Computed values

ScInAl$_2$As$_4$ (P3m1, trigonal), +1.5% (0001) biaxial strain, out-of-plane dimension fixed by PET-OMAD-S (machine-learned potential) → energy relative to the unstrained cell 4.651 meV/atom, mean in-plane stress, positive in tension 1.909 GPa
SnSi$_{11}$ (C222, orthorhombic), +1.5% (001) biaxial strain, out-of-plane dimension fixed by PBEsol (remark: doubtful) → energy relative to the unstrained cell 5.735 meV/atom
ScInGa$_2$O$_6$ (R3, rhombohedral), +0.8% (0001) biaxial strain by PBEsol → energy relative to the unstrained cell 1.506 meV/atom, mean in-plane stress, positive in tension 3.041 GPa
ordered Ga$_{0.75}$Al$_{0.25}$N (P$\bar{4}$3m, cubic), -0.5% strain applied along the [111] axis by rSCAN → energy relative to the unstrained cell 0.344 meV/atom, uniaxial stress, positive in tension -1.991 GPa
cinnabar-type HgTe, -0.5% (0001) biaxial strain by r2SCAN → energy relative to the unstrained cell 0.126 meV/atom, mean in-plane stress, positive in tension -0.121 GPa
Sn$_3$SeTe$_2$ (C2/m, monoclinic), +1.6% strain applied along the [010] axis by PET-MAD-S 1.6 (machine-learned potential) → energy relative to the unstrained cell 1.001 meV/atom, uniaxial stress, positive in tension 0.641 GPa
HfNb$_3$O$_8$ (Immm, orthorhombic), -2.4% (001) biaxial strain by MACE-MPA-0 (machine-learned potential) → energy relative to the unstrained cell 22.70 meV/atom, mean in-plane stress, positive in tension -13.20 GPa
CuAu-ordered Ga2AsSb (P-4m2), +4.5% uniaxial strain along [001], other dimensions held by MACE-MPA-0 (machine-learned potential) → energy relative to the unstrained cell 12.52 meV/atom, uniaxial stress, positive in tension 3.267 GPa